First-principles data

| compound | space group | functional | result |
|---|---|---|---|
| Zr3Lu2O9 | #2 | r2SCAN | magnetization M 0.00 μB/atom |
| ordered Rb0.5Na0.5MgF3 | #26 | r2SCAN | static dielectric constant 10.5 |
| Ni2KS3 | #63 | r2SCAN | mass density 3.31 g/cc; E_compound − E_competing phases 145 meV atom⁻¹; cohesive energy of the solid 3.78 eV atom⁻¹; density of states at the Fermi energy 0.51 per eV per atom |
| SrGa2Al6 | P4/mmm | r2SCAN+rVV10 | ΔH_f -0.17 eV atom⁻¹ |